According to SevenNet-0 (machine-learned potential), Pt3Bi2Se2 (I213) (uniaxial strain ε = -1% along [110]) has a volume of 23 Å³ per atom. According to PBEsol, InAl2N3 (Cc) (biaxially strained by -1.5% in the (001) plane) has a volume of 12 Å³ per atom.